When Sb₃Se₂ (space group R3̄m) is calculated with PBEsol+SOC, the density of states within about 0.2 eV of the Fermi energy is 0.592 states/eV per atom.
When BeCd₃S₂Se₂ (space group R3m) is calculated with PBEsol, the volume per atom is 19.0 Å³ per atom.